Simulation summary

BP (F-43m) with Si on 3.12% of the P sites (1.3×10²¹ cm⁻³), periodic array of neutral dopants, at the undoped r2SCAN lattice, no spin-orbit coupling by LAK on r2SCAN geometries (remark: the same calculation in HSE06 missed its lab check) -> computed bandgap shift upon doping, measured between the host-like band edges -0.098 eV